Formula, Symmetry, Functional, Computed Eg^dir [eV]
CdSbO₂F, #11, r2SCAN+D3(BJ), 2.546
Ag2SbInSe4, Ama2, HSE06, 0.931